{"compound": "gas-phase dissociative ionization e⁻ + Si(NHMe) → Si + NHMe⁺ (rearranged) + 2 e⁻", "method": "B2GP-PLYP-D3(BJ)//ωB97X-D3(BJ)", "remark": "not checked against measurements", "thermochemical threshold energy at 0 K [eV]": 10.10}
{"compound": "dissociative (e,2e) ionization of gas-phase Ga(NH3) to NH3⁺ and neutral Ga", "method": "ωB97M-V//ωB97X-D3(BJ)", "remark": "not checked against measurements", "thermochemical threshold energy at 0 K [eV]": 10.44}
{"compound": "gas-phase ion-pair formation e⁻ + GeHMe2 → GeMe2⁺ + H⁻ + e⁻", "method": "B2GP-PLYP-D3(BJ)//ωB97X-D3(BJ)", "remark": "not checked against measurements", "thermochemical threshold energy at 0 K [eV]": 9.55}
{"compound": "PF3⁻ formation from Rh(PF3)2 by gas-phase DEA with loss of neutral Rh(PF3)", "method": "PBE0-D3(BJ)//ωB97X-D3(BJ)", "remark": "not checked against measurements", "thermochemical threshold energy at 0 K [eV]": 1.79}